{"formula": "Sn3Ge6Si", "sg": "#160", "case": "+0.5% (0001) biaxial strain", "xc": "TPSS", "DOS near E_F (about ±0.2 eV) [states/eV per atom]": 0.042}
{"formula": "InGaBi2", "sg": "P4/mmm", "case": "+4.5% biaxial strain in the (001) plane", "xc": "MS2", "DOS near E_F (about ±0.2 eV) [states/eV per atom]": 0.538}
{"formula": "AuAlO2", "sg": "#166", "case": "at 3 GPa", "xc": "PBE+D3", "remark": "doubtful", "DOS near E_F (about ±0.2 eV) [states/eV per atom]": 0.042}
{"formula": "CsGaOSe", "sg": "#25", "case": "at 0.5 GPa", "xc": "PBEsol", "DOS near E_F (about ±0.2 eV) [states/eV per atom]": 0.219, "average band velocity magnitude at E_F [10⁵ m/s]": 3.416}
{"formula": "Cd2SeTe", "sg": "#187", "xc": "PBEsol", "DOS near E_F (about ±0.2 eV) [states/eV per atom]": 0.156, "average band velocity magnitude at E_F [10⁵ m/s]": 3.839}
{"formula": "Hf2ZrTiN4", "sg": "P2/m", "xc": "PBEsol", "DOS near E_F (about ±0.2 eV) [states/eV per atom]": 0.374}
{"formula": "La2Hg", "sg": "P63/mmc", "xc": "LAK", "DOS near E_F (about ±0.2 eV) [states/eV per atom]": 1.135}
{"formula": "Ta4NbC5", "sg": "#166", "case": "-2% uniaxial strain parallel to [0001]", "xc": "AM05", "DOS near E_F (about ±0.2 eV) [states/eV per atom]": 0.341, "strain energy per atom [meV atom⁻¹]": 6.465, "σ_uniaxial (tensile > 0) [GPa]": -9.619}
{"formula": "α-NiS", "sg": "P63/mmc", "xc": "PBE+D2", "DOS near E_F (about ±0.2 eV) [states/eV per atom]": 0.640}
{"formula": "Ni4AgCuSn2", "sg": "P4/mmm", "case": "+0.75% shear strain between [100] and [001]", "xc": "PBE", "DOS near E_F (about ±0.2 eV) [states/eV per atom]": 0.597, "strain energy per atom [meV atom⁻¹]": 0.191, "shear stress τ [GPa]": 0.589}
{"formula": "HfTi8", "sg": "#38", "xc": "PBEsol", "DOS near E_F (about ±0.2 eV) [states/eV per atom]": 0.961}
{"formula": "CaCu2Si2", "sg": "#139", "case": "at 8 GPa", "xc": "LDA", "DOS near E_F (about ±0.2 eV) [states/eV per atom]": 0.288}